Computed values

HfTiSi2 (P21/m), (010) surface, 3.7 Å film
functional: r²SCAN
workfunction: 4.20 eV

orthorhombic Zn₂HgSeTe₂ (Imm2)
functional: GGA-PBEsol
formation energy from the elements: -0.35 eV atom⁻¹

1T-TiS₂, +1% biaxial strain in the (0001) plane
functional: rev-vdW-DF2
unit cell dimension a: 3.417 angstrom
c: 5.612 angstrom
measured: unstrained TiS2 (CdI2 type, P-3m1): a = 3.407, c = 5.695 Å (single crystal, X-ray diffraction)

SrRu2As2 (I4/mmm), (100) surface, 4.2 Å film
functional: GGA-PBEsol
workfunction: 4.39 eV